First-principles data

When a film with its surfaces parallel to the (0001) planes of Tc (thickness ~9 Å, W replacing the outermost Tc atoms) is calculated with DFT (LDA), the D(E) averaged from about 0.2 eV below to about 0.2 eV above EF is 1.159 states/eV per atom.
When substitutional Cd on the Al site (CdAl) in Ga2AlAsSb2 in P3m1 (site fraction 1/4) is calculated with DFT (PBEsol), the calculated energy gap between occupied and unoccupied states is 0.000 eV.
When a neutral Y interstitial in YScSiO5 in C2 (32-atom cell, from the pure elements) is calculated with r2SCAN+rVV10 (remark: doubtful: it includes the strain energy of another functional's geometry), the formation enthalpy is 4.12 eV.
When a neutral Al vacancy in AlGaO3 in R3c (40-atom cell) is calculated with DFT (PBE), the total spin magnetic moment of the cell is 2.999 Bohr magnetons and the highest spin moment of any atom is 0.435 Bohr magnetons.
When a sheet of SnGeBi4Se8 in Cm (2 layers) is calculated with MACE-MPA-0+D3(BJ) (machine-learned potential), the cleavage energy is 0.36 J m⁻².
When a neutral missing Ge atom (VGe) in Si2CGe in P3m1 (supercell of 36 atoms) is calculated with DFT (r2SCAN), the D(E) averaged from about 0.4 eV below to about 0.4 eV above EF is 0.128 states/eV per atom.
We ran DFT (r2SCAN) on GaAl2As3 in Imm2 (remark: doubtful: it includes the strain energy of another functional's geometry) and found that its ΔHf is -0.57 eV/atom.
We ran vdW-DF-C09 on Ta3CN2 in P-6m2 and found that its D(E) averaged from about 0.4 eV below to about 0.4 eV above EF is 0.397 states/eV per atom.
When a neutral Sb-on-Se antisite in SbTaS2Se2 in P-6m2 (24-atom cell) is calculated with r2SCAN+rVV10, the D(E) averaged from about 0.4 eV below to about 0.4 eV above EF is 0.291 states/eV per atom.
When substitutional In on the Si site (InSi) (site 4 of 9) in ordered Ge0.5Si4.5C in Cm (site fraction 1/18) is calculated with DFT (r2SCAN), the D(E) averaged from about 0.4 eV below to about 0.4 eV above EF is 0.165 states/eV per atom.
When a neutral missing Pt atom (VPt) in L12 Fe3Pt in Pm-3m (supercell of 32 atoms) is calculated with DFT (PBEsol), the mean outward displacement of first-shell atoms from the defect site is -0.062 Å and the max. displacement of host atoms is 0.074 Å.
When the (11-20) InGaZnO4 surface in R3m (8.4 Å thick film) is calculated with PBE+D3 (remark: doubtful: it includes the strain energy of another functional's geometry), the surface energy per unit area is 1.35 J m⁻².